* Co1 Ni2 Pt9 (P4/mmm), neutral missing Pt atom (v_{Pt}) (site 3 of 4), calculated in a cell of 48 atoms: r²SCAN (remark: doubtful) net spin magnetic moment per cell 24.69 μ_B